We ran the study of a defect (r2SCAN+rVV10, against HSE06's band edges) on O vacancy in Tb2Ge2O7 (Fd-3m) and found that its E_f(defect) at EF = (EV + EC)/2 for the most favorable chemical potentials is 0.76 eV. We ran r2SCAN meta-GGA on ordered Ba1.5Sr1.5BeO4 (P1) and found that its formation energy is -2.90 eV per atom. We ran HSEsol on Ni8OSe15 (P1) and found that its mean atomic volume is 17.9 Å3/atom. When RhIrP (P4_2/mmc) is calculated with r2SCAN meta-GGA, the crystallographic density Dx is 12.83 g/cm^3, the ΔE vs. competing phases is -1 meV/atom, the crystal binding energy relative to isolated atoms is 5.98 eV per atom and the electronic density of states at the Fermi level N(EF) is 0.27 per eV per atom. When Cu5InSi2Se8 (P1) is calculated with r2SCANh, the crystallographic density Dx is 5.36 g/cm^3 and the ΔE vs. competing phases is 40 meV/atom. When Pd3Se2 (R32) is calculated with r2SCAN meta-GGA, the magnetization M is 0.00 Bohr magnetons per atom. When Sr2BeAs2(101) (Pmmn) is calculated with r2SCAN+rVV10, the surface energy σ is 0.69 J m-2. We ran r2SCAN+rVV10 on K2Ir5In2Sn8 (P-3m1) and found that its mean atomic volume is 26.0 Å3/atom. When RbNa2Sc2InO6 (P63/mmc) is calculated with HSE06 hybrid DFT, the mean atomic volume is 12.9 Å3/atom. When Li4Mg5Ta2O12 (C2) is calculated with r2SCAN meta-GGA, the crystallographic density Dx is 5.22 g/cm^3 and the ΔE vs. competing phases is 21 meV/atom. When CrGeTeO8 (C222_1) is calculated with r2SCAN+rVV10, the formation energy is -1.43 eV per atom. We ran HSE06 hybrid DFT on Bi3NbO7 (C2221) and found that its formation energy is -1.66 eV per atom.